Nb2WAlC2 (P3m1), neutral Nb vacancy (site 4 of 4), 48-atom cell; r²SCAN; average nearest-neighbor outward relaxation at the defect site: 0.009 Å; maximum displacement of a host atom from its unrelaxed position: 0.085 Å
InNiSb (F-43m, no. 216), neutral Sb-site vacancy, 24 atoms per supercell; r²SCAN; average nearest-neighbor outward relaxation at the defect site: 0.132 Å; maximum displacement of a host atom from its unrelaxed position: 0.236 Å
NbVB (I4/mmm, no. 139), neutral B-site vacancy, 30 atoms per supercell; r²SCAN; average nearest-neighbor outward relaxation at the defect site: 0.034 Å; maximum displacement of a host atom from its unrelaxed position: 0.067 Å
ZrMoZn4 (F-43m, no. 216), neutral Zn-site vacancy, 24 atoms per supercell; r²SCAN; average nearest-neighbor outward relaxation at the defect site: -0.106 Å; maximum displacement of a host atom from its unrelaxed position: 0.122 Å
Ga8TeSe6S (P3m1), neutral Se vacancy (site 2 of 6), 48-atom cell; r²SCAN+D3(BJ); average nearest-neighbor outward relaxation at the defect site: -0.318 Å; maximum displacement of a host atom from its unrelaxed position: 0.319 Å
ordered ZnS0.125Se0.125Te0.75 (Pmm2, no. 25), neutral Te antisite on the Zn site (next to 1 S and 3 Te), 32 atoms per supercell; r²SCAN; average nearest-neighbor outward relaxation at the defect site: 0.289 Å; maximum displacement of a host atom from its unrelaxed position: 0.675 Å
Mg3Pd12Ag (P4/mmm), neutral Pd vacancy (site 2 of 5), 32-atom cell; r²SCAN; average nearest-neighbor outward relaxation at the defect site: -0.024 Å; maximum displacement of a host atom from its unrelaxed position: 0.037 Å
Nb6WAl (Pm-3, no. 200), neutral Nb antisite on the W site, 32 atoms per supercell; r²SCAN; average nearest-neighbor outward relaxation at the defect site: 0.027 Å; maximum displacement of a host atom from its unrelaxed position: 0.028 Å
RbAu3Si (R3, no. 146), neutral Au-site vacancy, 35 atoms per supercell; r²SCAN; average nearest-neighbor outward relaxation at the defect site: 0.218 Å; maximum displacement of a host atom from its unrelaxed position: 0.713 Å
SnGe7 (P-4m2), neutral Ge vacancy (site 2 of 4), 32-atom cell; r²SCAN; average nearest-neighbor outward relaxation at the defect site: -0.395 Å; maximum displacement of a host atom from its unrelaxed position: 0.546 Å
B5N3P2 (R3m, no. 160), neutral P antisite on the B site (site 3 of 5), 40 atoms per supercell; r²SCAN (remark: doubtful: the result may have an error that comes from the set-up or the analysis); average nearest-neighbor outward relaxation at the defect site: 0.323 Å
MoCo3 (I4/mmm), neutral Co-on-Mo antisite, 32-atom cell; r²SCAN; average nearest-neighbor outward relaxation at the defect site: -0.053 Å; maximum displacement of a host atom from its unrelaxed position: 0.063 Å
Zr4AuGa (P4/mcc), neutral Zr-on-Au antisite, 24-atom cell; r²SCAN; average nearest-neighbor outward relaxation at the defect site: 0.041 Å; maximum displacement of a host atom from its unrelaxed position: 0.054 Å
TiSi5C6 (R3, no. 146), neutral C antisite on the Si site (site 1 of 3), 48 atoms per supercell; r²SCAN; average nearest-neighbor outward relaxation at the defect site: -0.210 Å; maximum displacement of a host atom from its unrelaxed position: 0.233 Å
SrRuZnP (P4/nmm), neutral Zn vacancy, 32-atom cell; r²SCAN; average nearest-neighbor outward relaxation at the defect site: 0.242 Å; maximum displacement of a host atom from its unrelaxed position: 0.242 Å
ordered Hf0.5Zr0.5Sb0.5As0.5 (P-3m1, no. 164), neutral As-site vacancy (next to 6 Hf), 32 atoms per supercell; r²SCAN; average nearest-neighbor outward relaxation at the defect site: -0.089 Å; maximum displacement of a host atom from its unrelaxed position: 0.109 Å